Calculated properties

* gaseous SeCl(NiPr2), name: chloro(diisopropylamido)selenium: binary-encounter-Bethe (BEB) theory on G0W0 levels//ωB97X-D3(BJ) (remark: not checked against measurements) peak position of the electron-impact ionization cross section 70 eV
* gaseous SiCl3(NSi2H6), name: trichloro(disilylamino)silane: binary-encounter-Bethe (BEB) theory on G0W0 levels//ωB97X-D3(BJ) (remark: not checked against measurements) peak position of the electron-impact ionization cross section 68 eV
* gaseous ZnH(NHtBu), name: (tert-butylamido)hydridozinc: binary-encounter-Bethe (BEB) theory on G0W0 levels//ωB97X-D3(BJ) (remark: not checked against measurements) peak position of the electron-impact ionization cross section 78 eV
* gaseous SiH3(NSi2H6), name: trisilylamine (TSA): binary-encounter-Bethe (BEB) theory on G0W0 levels//ωB97X-D3(BJ) (remark: not checked against measurements) peak position of the electron-impact ionization cross section 64 eV
* gaseous AlF, name: aluminium monofluoride: binary-encounter-Bethe (BEB) theory on G0W0 levels//ωB97X-D3(BJ) (remark: not checked against measurements) peak position of the electron-impact ionization cross section 69 eV
* gaseous CaBr2, name: calcium dibromide: binary-encounter-Bethe (BEB) theory on G0W0 levels//ωB97X-D3(BJ) (remark: not checked against measurements) peak position of the electron-impact ionization cross section 54 eV
* gaseous BEt2, name: diethylboron: binary-encounter-Bethe (BEB) theory on G0W0 levels//ωB97X-D3(BJ) (remark: not checked against measurements) peak position of the electron-impact ionization cross section 70 eV
* gaseous SnClBr2, name: dibromochlorotin: binary-encounter-Bethe (BEB) theory on G0W0 levels//ωB97X-D3(BJ) (remark: not checked against measurements) peak position of the electron-impact ionization cross section 60 eV
* gaseous AlBr3(CO), name: tribromo(carbonyl)aluminium: binary-encounter-Bethe (BEB) theory on G0W0 levels//ωB97X-D3(BJ) (remark: not checked against measurements) peak position of the electron-impact ionization cross section 64 eV
* gaseous InMe(NEtMe), name: (ethylmethylamido)(methyl)indium: binary-encounter-Bethe (BEB) theory on G0W0 levels//ωB97X-D3(BJ) (remark: not checked against measurements) peak position of the electron-impact ionization cross section 72 eV
* gaseous ZnH(SH), name: hydrido(sulfanyl)zinc: binary-encounter-Bethe (BEB) theory on G0W0 levels//ωB97X-D3(BJ) (remark: not checked against measurements) peak position of the electron-impact ionization cross section 69 eV
* gaseous nPrSH, name: 1-propanethiol: binary-encounter-Bethe (BEB) theory on G0W0 levels//ωB97X-D3(BJ) (remark: not checked against measurements) peak position of the electron-impact ionization cross section 68 eV
* gaseous GaCl2Br, name: bromodichlorogallium: binary-encounter-Bethe (BEB) theory on G0W0 levels//ωB97X-D3(BJ) (remark: not checked against measurements) peak position of the electron-impact ionization cross section 69 eV
* gaseous Sn(OH)4, name: tetrahydroxotin: binary-encounter-Bethe (BEB) theory on G0W0 levels//ωB97X-D3(BJ) (remark: not checked against measurements) peak position of the electron-impact ionization cross section 88 eV
* gaseous AsBr, name: arsenic monobromide: binary-encounter-Bethe (BEB) theory on G0W0 levels//ωB97X-D3(BJ) (remark: not checked against measurements) peak position of the electron-impact ionization cross section 56 eV
* gaseous Al(NCO), name: (isocyanato)aluminium: binary-encounter-Bethe (BEB) theory on G0W0 levels//ωB97X-D3(BJ) (remark: not checked against measurements) peak position of the electron-impact ionization cross section 72 eV